Simulation summary

NaBiHf2O6 in Imm2, +1% uniaxial strain along [001] | GGA-PBEsol (remark: without LO-TO splitting) | highest optical phonon frequency at Γ: 783 cm-1
W2AlGaS8 in Cm, +6.75% shear, axes [010] and [100] | r²SCAN | lowest optical-branch frequency at the BZ center (negative for an imaginary mode): 76.79 cm-1
Co3CuAl2 in P4mm, under biaxial strain of +3% in the (001) plane | AM05 | average DOS within approximately ±0.2 eV of the Fermi level: 0.790 states/eV per atom | spin polarization near the Fermi level: -33.31 % | max. atomic spin moment m_s: 1.320 Bohr magnetons | energy relative to the unstrained structure: 9.788 meV atom⁻¹ | mean in-plane normal stress in the tension-positive convention: 4.299 GPa
1T-TiS2, -2% axial strain in the [11-20] direction | r²SCAN+D3(BJ) | average Poisson strain: 0.379 %
Ba2Sc2O5 in P4/mmm, 9 GPa | DD-PBE0 | calculated minimum direct energy gap: 3.659 eV
MoP in P-6m2 | r²SCAN | stiffness matrix element C13: 152.3 GPa | stiffness matrix element C33: 514.1 GPa | stiffness matrix element C44: 174.2 GPa | Poisson's ratio (Hill): 0.237 | polycrystalline longitudinal sound velocity: 7.628 km s⁻¹ | polycrystalline shear wave velocity: 4.479 km s⁻¹
BiSbSTeSe in Cm, under biaxial strain of +1% in the (100) plane | r²SCAN+D3(BJ) | unit-cell parameter a: 19.82 angstrom | length of lattice vector b: 4.157 angstrom | c-axis lattice parameter: 7.243 angstrom | crystal density: 6.367 g/cm3 | average nearest-neighbor distance: 2.800 angstrom | min. Se–1NN distance: 2.679 angstrom
BeCd2ZnTe4 in R3m | GGA-PBEsol | V/N: 29 Å^3/atom